Relaxed structures from a DFT study of interstitial O near the interface of SiO2 on 4H-SiC(11-20)

They can include metastable forms and reference structures, such as a clean host or a free molecule. Learned potentials proposed many of the starting structures, and made any amorphous part.

A periodic cell (C160H8O115Si212, charge -2), relaxed in HSE06:
495
Lattice="10.6618 10.0772 0 -10.6618 10.0772 0 0.455 0.5969 26.1351" pbc="T T T"
C 6.41 9.5 0.628
Si -7.872 10.222 0.642
C -7.841 12.145 0.605
C -2.559 12.154 0.557
C 2.815 12.237 0.553
C 8.092 12.185 0.551
Si 4.589 5.182 0.74
C -6.118 7.079 0.681
C 4.561 7.056 0.677
Si -4.329 7.615 0.698
Si 6.348 7.597 0.669
C -4.286 9.51 0.658
C 1.044 9.55 0.658
Si -2.57 10.263 0.738
Si 8.097 10.278 0.742
Si 4.549 15.263 0.739
Si 1.022 2.63 0.791
C 0.933 4.52 0.8
C -4.342 4.586 0.847
Si -0.74 5.34 0.825
C -0.606 7.197 0.776
C -9.592 9.507 0.766
Si -4.317 12.778 0.777
Si 1.02 12.796 0.828
Si 6.309 12.787 0.792
C -4.307 14.646 0.827
C 0.949 14.669 0.844
Si -0.726 15.429 0.81
C -0.622 17.302 0.755
Si 1.193 7.718 0.874
Si 1.168 17.738 0.909
Si -1.626 12.786 2.147
Si 0.117 0.164 2.238
Si -1.651 2.717 2.155
C -3.386 7.097 2.244
C 7.271 7.094 2.239
C -6.999 9.616 2.216
C -1.628 9.652 2.232
Si -5.226 10.223 2.184
Si 5.382 10.186 2.166
Si 0.166 10.271 2.2
Si -6.962 12.742 2.199
Si 3.677 12.698 2.164
Si -1.623 17.843 2.248
C 0.114 2.048 2.278
C 3.689 4.544 2.256
C -1.64 4.604 2.297
Si -3.418 5.212 2.329
Si 1.917 5.175 2.293
Si -6.944 7.714 2.266
Si -1.605 7.766 2.254
Si 3.725 7.752 2.267
C 3.698 9.563 2.287
C 9.01 9.652 2.251
C -5.204 12.107 2.274
C 5.451 12.091 2.271
C 0.137 12.151 2.324
C 3.686 14.613 2.265
C -1.631 14.687 2.285
Si 1.927 15.249 2.325
Si -3.406 15.287 2.319
C 1.982 7.041 2.364
C 1.987 17.12 2.399
C -4.301 9.609 3.737
C 6.369 9.608 3.741
Si 2.824 10.211 3.721
C -2.525 12.156 3.736
C 8.129 12.155 3.736
Si 1.012 2.679 3.801
C -4.314 4.559 3.832
C 1.02 4.559 3.826
Si -0.749 5.208 3.819
Si 4.584 5.193 3.793
C -6.047 7.092 3.788
C -0.741 7.106 3.801
C 4.616 7.068 3.795
Si -4.28 7.725 3.776
Si 1.044 7.724 3.816
Si 6.371 7.728 3.772
C -9.639 9.608 3.78
C 1.026 9.606 3.765
Si -7.868 10.242 3.759
Si -2.523 10.265 3.757
Si 8.118 10.261 3.774
C -7.871 12.132 3.753
C 2.797 12.12 3.754
Si -4.305 12.75 3.788
Si 1.027 12.749 3.827
Si 6.338 12.739 3.783
C -4.308 14.635 3.825
C 1.023 14.639 3.849
Si -0.745 15.281 3.815
Si 4.577 15.262 3.788
C -0.744 17.186 3.796
Si 1.035 17.796 3.838
Si 0.131 0.166 5.316
C 0.126 2.056 5.335
Si -1.649 2.687 5.295
C -1.642 4.574 5.344
C 3.688 4.562 5.329
Si -3.418 5.2 5.341
Si 1.918 5.203 5.339
C -3.404 7.097 5.321
C 7.258 7.096 5.321
Si -6.959 7.718 5.313
Si -1.632 7.73 5.321
Si 3.706 7.724 5.307
C -6.971 9.608 5.3
C -1.645 9.619 5.306
C 3.684 9.608 5.327
C 9.019 9.62 5.315
Si -5.194 10.239 5.287
Si 0.143 10.239 5.3
Si 5.457 10.229 5.282
C -5.199 12.13 5.324
C 5.463 12.126 5.327
Si 3.684 12.745 5.287
Si -6.977 12.755 5.296
Si -1.64 12.762 5.296
C 3.69 14.643 5.332
C -1.641 14.651 5.342
Si -3.416 15.28 5.338
Si -1.638 17.806 5.322
C 1.926 7.095 5.35
C 0.13 12.13 5.354
Si 1.918 15.276 5.353
C 1.927 17.174 5.363
C -6.072 7.096 6.849
Si -4.299 7.723 6.844
Si 6.361 7.723 6.843
C -4.308 9.611 6.837
C 6.353 9.611 6.841
Si -7.862 10.241 6.837
Si -2.531 10.246 6.837
Si 2.802 10.238 6.841
Si 8.125 10.244 6.842
C -7.868 12.134 6.839
C -2.536 12.139 6.844
C 2.796 12.134 6.843
C 8.125 12.139 6.845
Si 1.018 2.684 6.862
C -4.306 4.57 6.875
C 1.025 4.572 6.876
Si -0.748 5.207 6.863
Si 4.581 5.203 6.854
C -0.743 7.102 6.861
C 4.588 7.094 6.851
Si 1.035 7.725 6.864
C -9.638 9.614 6.858
C 1.022 9.612 6.856
Si -4.311 12.76 6.854
Si 1.021 12.757 6.872
Si 6.347 12.756 6.853
C -4.307 14.647 6.872
C 1.025 14.648 6.887
Si -0.748 15.282 6.863
Si 4.582 15.276 6.855
C -0.743 17.179 6.861
Si 1.032 17.802 6.874
C 0.126 2.063 8.407
Si -1.65 2.687 8.382
C -1.639 4.575 8.396
C 3.692 4.571 8.394
Si -3.413 5.205 8.395
Si 1.919 5.206 8.401
C -3.407 7.1 8.384
C 1.924 7.101 8.402
C 7.255 7.1 8.385
Si -6.963 7.721 8.375
Si -1.633 7.727 8.385
Si 3.699 7.724 8.374
C -6.975 9.61 8.379
C -1.646 9.616 8.381
C 3.685 9.611 8.391
C 9.016 9.616 8.385
Si -5.2 10.243 8.373
Si 0.131 10.246 8.385
Si 5.46 10.241 8.375
C -5.204 12.137 8.395
C 0.126 12.139 8.416
C 5.459 12.137 8.398
Si -6.98 12.76 8.372
Si -1.648 12.764 8.382
Si 3.681 12.758 8.373
C 3.692 14.649 8.396
C -1.639 14.653 8.396
Si -3.414 15.283 8.394
Si 1.919 15.281 8.407
C 1.924 17.178 8.406
Si -1.635 17.804 8.386
Si 0.129 20.324 8.388
Si 1.013 2.689 9.944
C -4.3 4.575 9.936
C 1.031 4.576 9.943
Si -0.743 5.208 9.919
Si 4.586 5.204 9.922
C -6.066 7.096 9.901
C -0.735 7.103 9.921
C 4.595 7.096 9.902
Si -4.293 7.726 9.91
Si 1.036 7.729 9.927
Si 6.368 7.727 9.911
C -9.647 9.621 9.931
C -4.314 9.616 9.915
C 1.014 9.621 9.932
C 6.347 9.616 9.919
Si -7.87 10.242 9.911
Si -2.538 10.247 9.91
Si 2.792 10.241 9.917
Si 8.122 10.246 9.914
C -7.875 12.134 9.902
C -2.543 12.141 9.921
C 2.787 12.134 9.906
C 8.119 12.141 9.925
Si -4.318 12.764 9.932
Si 1.014 12.765 9.95
Si 6.343 12.763 9.933
C -4.301 14.652 9.935
C 1.03 14.653 9.948
Si -0.743 15.285 9.919
Si 4.587 15.28 9.923
C -0.736 17.181 9.922
Si 1.035 17.806 9.93
C -3.378 7.105 11.439
C 7.283 7.106 11.443
Si -6.955 7.714 11.423
Si 3.707 7.714 11.424
C -6.982 9.604 11.45
C -1.654 9.623 11.448
Si -5.219 10.253 11.445
Si 5.442 10.252 11.448
Si -6.994 12.759 11.426
Si 3.667 12.758 11.43
C 0.11 2.082 11.505
Si -1.66 2.692 11.457
C -1.627 4.58 11.453
C 3.697 4.563 11.459
Si -3.403 5.208 11.459
Si 1.932 5.212 11.471
C 1.933 7.105 11.458
Si -1.608 7.736 11.452
C 3.678 9.604 11.457
C 9.008 9.624 11.451
Si 0.12 10.259 11.466
C -5.219 12.145 11.475
C 5.444 12.145 11.479
C 0.109 12.159 11.511
Si -1.66 12.769 11.452
C 3.697 14.64 11.459
C -1.627 14.657 11.452
Si -3.404 15.286 11.459
Si 1.931 15.288 11.475
C 1.933 17.182 11.46
Si -1.609 17.814 11.454
Si 0.12 20.337 11.465
C -6.009 7.039 12.894
C 4.652 7.038 12.896
Si -4.276 7.743 12.944
Si 6.385 7.743 12.949
C -7.928 12.115 12.905
C 2.732 12.115 12.909
Si 1.017 2.727 13.047
C -4.283 4.573 13.014
C 1.082 4.625 13.044
Si -0.711 5.234 12.962
Si 4.598 5.162 12.998
C -0.705 7.116 12.996
Si 1.076 7.747 13.005
C -4.357 9.633 12.977
C 0.998 9.622 13.001
C 6.304 9.634 12.982
Si -7.896 10.236 12.978
Si -2.578 10.23 12.974
Si 2.764 10.236 12.983
Si 8.082 10.229 12.979
C -2.581 12.127 12.98
C 8.083 12.127 12.992
Si -4.334 12.768 13.026
Si 6.328 12.767 13.029
C -4.283 14.651 13.014
C 1.081 14.703 13.047
Si 4.598 15.239 12.997
Si -0.711 15.313 12.961
C -0.705 17.194 12.998
Si 1.076 17.825 13.006
C 1 19.7 12.999
Si 1.015 12.804 13.056
Si -1.682 2.736 14.434
Si -6.8 7.69 14.389
Si 3.858 7.69 14.388
Si -7.093 12.678 14.424
Si 3.567 12.68 14.426
Si -1.687 12.815 14.419
C -1.626 4.616 14.47
Si -3.378 5.308 14.487
C -3.399 7.168 14.491
C 2.078 7.215 14.527
C 7.26 7.168 14.5
Si -1.64 7.706 14.514
C -6.946 9.532 14.473
C 3.712 9.532 14.48
C -1.675 9.562 14.455
C 8.988 9.561 14.458
Si 0.033 10.222 14.497
Si 10.696 10.226 14.491
C -1.626 14.694 14.465
Si -3.378 15.385 14.488
C 2.078 17.294 14.529
Si -1.64 17.782 14.519
C 0.064 2.047 14.57
C 3.725 4.502 14.581
Si 1.995 5.334 14.587
Si -5.216 10.229 14.561
Si 5.441 10.231 14.565
C -5.306 12.126 14.554
C 0.055 12.12 14.579
C 5.354 12.128 14.556
C 3.723 14.582 14.577
Si 1.992 15.412 14.591
H -2.168 9.939 15.358
H 8.498 9.94 15.362
H -7.78 12.165 15.624
H 2.877 12.173 15.628
O -5.899 7.282 15.725
O 4.756 7.278 15.724
O -4.234 5.019 15.847
O 0.963 5.074 15.814
O -0.963 6.93 15.839
O -7.602 9.495 15.78
O -4.46 9.479 15.814
O 0.561 9.472 15.847
O 3.058 9.487 15.788
O 6.196 9.48 15.819
O 5.477 12.781 15.85
O -4.232 15.091 15.849
O 0.96 15.145 15.818
O -0.965 17 15.842
O 0.563 19.561 15.843
O 0.359 2.452 15.948
Si -0.644 5.324 15.899
O -2.221 12.425 15.932
O -5.188 12.773 15.85
Si -0.647 15.392 15.902
Si 1.786 18.507 15.949
Si -4.363 7.835 15.96
Si 6.287 7.837 15.968
Si 1.785 8.418 15.957
O 8.482 12.419 15.964
O 0.321 12.518 15.966
Si -5.672 14.36 15.98
Si 4.985 14.367 15.976
Si -0.937 2.818 16.922
Si -0.995 12.882 16.919
O -1.045 4.433 17.202
O -1.066 14.5 17.199
O 1.655 17.741 17.349
O 4.363 4.602 17.417
O -3.711 7.516 17.412
O 6.904 7.524 17.435
O 1.66 7.637 17.352
O 4.341 14.7 17.4
O -0.872 2.081 18.319
O -1.03 12.117 18.297
Si -3.51 8.145 18.908
Si 7.114 8.148 18.93
Si 1.69 17.936 18.949
Si 1.706 7.811 18.958
O -2.08 8.91 18.986
O 8.554 8.901 18.989
Si -6.134 14.373 18.988
Si 4.535 14.378 18.967
O -4.831 9.056 19.117
O -7.402 8.115 19.241
O 3.27 8.078 19.247
O 5.807 9.075 19.176
O 4.124 12.863 19.24
O -6.769 12.948 19.302
O 6.092 14.519 19.347
O 0.569 19.045 19.336
O 0.588 8.911 19.355
O -4.577 14.361 19.374
O -6.892 10.493 19.626
O 3.655 10.458 19.709
O 1.383 6.476 19.825
O 3.651 15.375 19.846
O 1.357 16.617 19.815
Si -1.329 2.161 19.866
O 3.745 5.383 19.858
Si -6.26 9.059 19.865
Si 4.364 9.056 19.91
Si -1.349 12.215 19.878
Si -0.853 9.237 20.019
O 7.788 12.637 19.975
Si -0.88 19.326 20.009
O -3.484 7.103 20.126
O 7.162 7.08 20.128
O 1.755 12.276 20.131
O -2.903 12.53 20.132
Si 3.311 11.909 20.242
O 1.684 1.941 20.3
Si -7.378 11.844 20.276
O -0.956 10.776 20.447
O 9.619 10.783 20.448
O -0.503 13.356 20.611
Si 6.884 13.821 20.578
O -0.487 3.227 20.73
Si -3.792 13.758 20.659
Si 2.462 5.716 20.777
Si 2.413 15.833 20.776
Si 0.987 2.98 21.324
O -2.916 4.897 21.288
Si 0.963 13.147 21.264
O -2.942 14.951 21.312
O 1.776 4.386 21.359
O -0.976 8.445 21.409
O -6.051 8.682 21.417
O 1.655 14.594 21.413
O -0.971 18.546 21.407
O 4.574 8.644 21.453
Si -3.516 6.361 21.562
Si -3.509 16.432 21.576
O 5.883 13.289 21.685
O -6.949 11.892 21.824
O 3.72 12.006 21.791
O -4.829 13.278 21.772
O 3.001 6.607 22.016
O 3.006 16.757 21.967
O 5.634 6.341 22.135
O -5.037 6.37 22.125
Si 4.395 7.35 22.407
Si -6.265 7.395 22.38
O 1 12.36 22.63
O -2.596 7.002 22.711
Si -5.66 12.276 22.704
Si 4.997 12.391 22.68
O -2.584 17.112 22.706
O 0.999 2.333 22.81
Si -1.728 8.35 22.83
Si -1.718 18.467 22.835
O -2.739 9.556 23.147
O 7.932 9.603 23.149
O -4.814 10.969 23.051
O 5.848 11.081 23.054
O 4.42 7.806 23.941
O -6.274 7.899 23.91
O -0.617 8.204 23.993
Si -3.516 10.702 23.989
Si 7.152 10.774 23.955
O -2.656 12.055 24.007
O 8.079 12.109 23.957
O 4.621 13.238 23.982
O -0.511 13.532 24.04
O -0.57 18.386 23.977
O -0.627 3.774 24.094
O -6.133 12.997 24.052
Si 0.852 3.143 24.2
Si 1.087 12.839 24.224
O 2.221 4.021 24.373
O 2.148 14.152 24.363
O -3.064 4.563 24.47
O 2.333 11.664 24.511
O -2.965 14.58 24.457
Si -2.025 3.301 24.791
Si -1.91 13.294 24.759
Si 3.58 13.825 25.079
Si 3.637 3.664 25.154
Si -6.708 8.34 25.397
Si 3.98 8.335 25.403
Si -0.484 8.892 25.442
O 3.939 9.945 25.441
O -4.244 10.421 25.44
O 6.49 10.48 25.417
Si -0.374 19.059 25.429
O -3.221 7.4 25.506
O 7.488 7.362 25.498
O 0.753 9.929 25.542
O -6.815 9.977 25.501
O -1.668 9.997 25.549
O 4.278 15.252 25.543
Si -2.837 15.812 25.525
O 4.32 5.08 25.566
Si -2.902 5.779 25.553
O 9.151 10.124 25.555
O 0.962 20.023 25.557
O 0.766 2.446 25.658
O -1.293 5.637 25.732
O 2.473 7.753 25.699
H 6.009 12.967 25.746
O -1.224 15.679 25.69
O 2.467 17.819 25.727
O 0.601 12.648 25.848
H -4.655 12.942 25.76
Si 2.887 11.105 25.946
H 1.903 5.526 26.062
H 1.917 15.62 26.083
